| Compound | System | Functional | Remark | C_Q (e²qQ/h) of ¹⁷O [MHz] |
|---|---|---|---|---|
| low-density amorphous InGaZnO4 (5.53 g/cm³) | O atom (bonded to 1 In, 1 Ga and 1 Zn at 1.85 to 2.14 Å), sample 3, generated by quenching, no defect introduced | HSE06 on r²SCAN geometries | such values missed their lab check; a learned potential made the glass | 5.47 |